First-principles data

monoclinic Bi2Ba3P4 (C2/c, monoclinic)
functional: DFT (PBEsol)
average electron effective mass: 0.56 m_0